First-principles data

isolated neutral Ti–V atom pair, lowest electronic state found, relative to the separate atoms
functional: scalar-relativistic PBE0
remark: not checked against measurements
pair interaction energy at an interatomic distance of 0.2 Å: 9576.8 eV
pair interaction energy at an interatomic distance of 0.25 Å: 5972.3 eV
pair interaction energy at an interatomic distance of 0.3 Å: 3869.7 eV
pair interaction energy at an interatomic distance of 0.35 Å: 2589.1 eV
pair interaction energy at an interatomic distance of 0.4 Å: 1799.2 eV
pair interaction energy at an interatomic distance of 0.45 Å: 1298.5 eV

perovskite SrTiO3 with 2 La for Sr and 2 Ga for Ti in 8 formula units, one quasi-random cell, stress-free
functional: r2SCAN+rVV10
remark: not checked against measurements
ΔE vs. 0.75 SrTiO3 (perovskite) + 0.25 LaGaO3 (perovskite): 7.9 meV per formula unit

dried amorphous SiO2, with strained, exposed Si and 1.4 free OH per nm², intact adsorbed EtSH, coverage 0.69 per nm²
functional: r2SCAN on r2SCAN+rVV10 geometries
remark: one small patch, and a learned potential made the glass; the surface is metastable, as it has a lower form; at best metastable, as a reacted form is lower
adsorbate-induced vacuum level shift relative to the adsorbate-free surface: -0.79 eV

alpha-SnO (space group P4/nmm), Si on Sn's site
functional: DFT-HSE06
closest silicon–oxygen distance, charge state +2: 1.68 Å
Δr(Si) from the lattice site, q = +2: 1.26 Å
closest silicon–oxygen distance, charge state +1: 1.77 Å
Δr(Si) from the lattice site, q = +1: 0.64 Å
closest silicon–oxygen distance, charge state 0: 1.74 Å
Δr(Si) from the lattice site, q = 0: 0.42 Å

interstitial F in amorphous In-Ga-Zn oxide (In:Ga:Zn = 2:1:2), charge -1, as a fluoride ion, with F bonded to Zn at 1.95 Å, In at 2.09 Å
functional: DFT-r2SCAN
remark: a learned potential made the glass
ω_max of the defect (harmonic, host fixed): 468 1/cm
Bader charge on that F atom: -0.78 e

amorphous InZnO_x (In/Zn = 1/1), In atom (bonded to 5 O; 2.09 Å from the defect) at an O vacancy (charge +2; the missing O was bonded to 2 In and 1 Zn; nearest metals In at 2.1 Å, Zn at 2.2 Å, In at 2.3 Å, Zn at 2.9 Å and In at 2.9 Å)
functional: DFT-r2SCAN
remark: such values missed their lab check, which had only other elements; a learned potential made the glass; the sign means little, as η is near 1
¹¹⁵In quadrupolar coupling constant C_Q: 258 MHz
EFG asymmetry parameter η: 0.90

elemental silicon-I, substitutional Rh (Rh_{Si}), charge 0, spin 1/2, about C3v symmetry, nucleus: Si with 4 Si at 2.35 to 2.36 Å, 5.88 Å from the atom with the most spin, mean of 3 alike
functional: DFT-HSE06
remark: sensitive to the k-mesh; the isotropic part lacks core polarization
isotropic hyperfine interaction with the ²⁹Si nucleus: -7.14 MHz
axial component b of the ²⁹Si hyperfine tensor (A∥ = a + 2b): -1.31 MHz

reaction Rh(CH2CHCHCH2)(Cp)* → Rh(Cp)* + CH2CHCHCH2* on Rh(211)
functional: rev-vdW-DF2
remark: this method puts whole depositions too far uphill
reaction energy relative to isolated adsorbed species, without coadsorbate interactions: -1.41 eV

Ru (space group P63/mmc), Re on Ru's site at the basal ⟨a⟩ edge dislocation, Burgers vector 1/3⟨11-20⟩, line along ⟨1-100⟩, glide plane (0001), one defect per 9.3 Å of line
functional: RPBE on PBEsol geometries
remark: the same calculation in r2SCAN missed its lab check in other metals
binding energy to the dislocation (positive = attractive): 0.11 eV

monoclinic (P21/c) HfO2 with Al on 3.12% of the cation sites and Nb on 3.12% of the cation sites, stress-free, one quasi-random Hf30AlNbO64 cell
functional: r2SCAN+rVV10
effective coordination number of aluminum: 5.6
mean bond distance of Al to its bonded neighbours: 1.962 Å
effective coordination number of hafnium: 6.7
mean bond distance of Hf to its bonded neighbours: 2.123 Å
effective coordination number of niobium: 6.4
mean bond distance of Nb to its bonded neighbours: 2.036 Å

C (carbon) (space group Fd-3m), substitutional Sb (Sb_{C}), charge +1, no free-carrier scattering, 1e20 defects/cm³, 300 K, relaxation-time approximation
functional: HSE06 (partly with r2SCAN force constants) + T-matrix and Boltzmann transport
remark: the same calculation in r2SCAN missed its lab check on dopants that give free carriers; from a small supercell, whose images affect the defect strongly
vibrational frequency below which modes carry 50% of the phonon heat flux: 12 THz
phonon MFP Λ at κ_cum/κ_L = 50%: 120 nm

isolated neutral Ge–Se atom pair, lowest electronic state found, relative to the separate atoms
functional: scalar-relativistic ωB97M-V
remark: not checked against measurements
pair interaction energy at an interatomic distance of 0.25 Å: 11011.1 eV
pair interaction energy at an interatomic distance of 0.3 Å: 7175.6 eV
pair interaction energy at an interatomic distance of 0.35 Å: 4755.8 eV
pair interaction energy at an interatomic distance of 0.4 Å: 3306.7 eV
pair interaction energy at an interatomic distance of 0.45 Å: 2373.7 eV
pair interaction energy at an interatomic distance of 0.5 Å: 1725.8 eV

β-Si3N4(0001) functionalized with NH2 at 6.0/nm² and NH at 6.0/nm², band of the N-H stretch of weakly hydrogen-bonded NH2 bonded to Si (one mode per cell) at the reacting site after the step N-HfCl3* + NH3 → N-HfCl2(NH2)* + HCl (earlier: HfCl4 binds at N-H and loses Cl as HCl), 1.5 nm² cell
functional: DFT-PBEsol
remark: such values missed their lab check in r2SCAN+rVV10; the product may have lower forms
wave number (harmonic): 3156 1/cm

TiN(111) covered by a complete O layer continuing the N sublattice, with H on one third of the O atoms, reaction O-H* + HfCl4 → O-HfCl3* + HCl, 0.93 nm² cell, gas at 10 Pa
functional: transition-state theory on optB88-vdW//r2SCAN+rVV10
remark: r2SCAN+rVV10 missed its lab check on sticking probabilities; a higher saddle may lie on the way; includes a surface proton's move; other bonds change too
log10(r_net / s⁻¹) per site at 150 °C, competing reactions neglected: 4.2
log10(r_net / s⁻¹) per site at 250 °C, competing reactions neglected: 4.1
log10(r_net / s⁻¹) per site at 350 °C, competing reactions neglected: 4.1
log10(r_net / s⁻¹) per site at 450 °C, competing reactions neglected: 4.0

Cu3Au-type Al3Lu(111) with one adsorbed carbon atom per surface cell, 120 Å² surface cell
functional: r2SCAN + Boltzmann transport
remark: this method missed its lab check on pure metals
non-specularity 1 − p of electron scattering (0 if specular): 0.581
resistivity size-effect coefficient per surface, Δρ × t, thick-film limit: 12.75 μΩ cm nm
diffuse scattering cross section per defect: -7.2 Å²
defect contribution to resistivity times film thickness, relative to the clean surface and normalized to 1 defect/nm²: -1.57 μΩ cm nm

alpha-Al2O3 (space group R-3c), C on Al's site next to interstitial O, charge 0, spin 1/2, about C1 symmetry, nucleus: C with 3 O at 1.20 to 1.35 Å, part of the defect, 2.43 Å from the atom with the most spin
functional: DD-PBE0 on HSE06 geometries
remark: this charge is never the stable one
isotropic HFCC for ¹³C: -4.46 MHz
dipolar part of the ¹³C hyperfine interaction, (A∥ − A_iso)/2: 6.23 MHz
Voronoi spin population of the atom: 0.049 electrons

anatase TiO2 (space group I41/amd), vacancy of Ti next to interstitial H, charge -3, atom: Ti with 6 O at 1.81 to 2.17 Å, 2.9 Å from the defect
functional: HSE06 ΔSCF on r2SCAN geometries
remark: such values missed their lab check, which had only other elements
ΔE_B(Ti 2p) relative to the perfect crystal: -0.78 eV

the reaction SiClN(C(CH3)(NCH3))(CH3)* → SiN(C(CH3)(NCH3))(CH3)* + Cl* on Si-terminated IrSi(011) (axes b < a < c)
functional: rev-vdW-DF2
remark: this method missed its lab check; the saddle has no imaginary mode on a rigid slab
E_a from the adsorbed reactant: 0.50 eV

Mo(110) with half a monolayer of O adsorbed at three-fold hollows in a (2×1) pattern, C atom (in C2H5; bonded to 3 H and C) of reacted ZnEt2 (split into C2H5Zn (on Mo) and C2H5 (on Mo)), coverage 0.89 per nm²
functional: PBEsol ΔSCF on r2SCAN+rVV10 geometries
remark: its lab check passed, but had no case like this; other products may be lower
C 1s binding energy (referenced to the Fermi level, calibrated to one measured line): 284.12 eV

In-doped wurtzite Ga0.75Sc0.25N with In on 16.7% of cation sites, stress-free, one quasi-random Ga28Sc12In8N48 cell
functional: DFT-r2SCAN
remark: not checked against measurements
lattice parameter a: 3.330 Å
lattice constant c: 5.302 Å

the gas-phase dissociation Ir(CO)3 → Ir(CO)2 + CO
functional: B2GP-PLYP-D3(BJ)//ωB97X-D3(BJ)
remark: not checked against measurements
bond dissociation energy D_0: 1.52 eV

fluorinated (-111)-oriented slab of monoclinic HfO2 with 18.3 × 10¹⁴ fluorine atoms per cm², etch step *HfF4 + *O + HF(g) + H2O(g) → *HfF4-F + *O-H + H2O(g) (HF splitting its H-F bond over HfF4 and O, with H2O as the proton's relay), at a site where one Hf atom starts bonded to O at 1.96, O at 1.98, O at 2.22, F at 2.01, F at 2.05, F at 2.14, F at 2.34 Å, 1.31 nm² cell
functional: r2SCAN+rVV10
remark: other bonds change too; the surface is metastable, as it has a lower form
r(Hf–F) for the newly formed bond, product: 1.95 Å
r(O–H) for the newly formed bond, product: 1.00 Å

gaseous LaOF, name: fluorooxolanthanum
functional: PBE0-D3(BJ)//ωB97X-D3(BJ)
remark: not checked against measurements
vertical IP: 8.81 eV
adiabatic ionisation potential (AIP): 8.45 eV
VEA: 0.87 eV

gaseous InMe2(acac), name: (acetylacetonato)dimethylindium
functional: ωB97M-V without VV10//ωB97X-D3(BJ)
remark: not checked against measurements
rotationally averaged electronic polarisability in the static limit: 19.7 Å³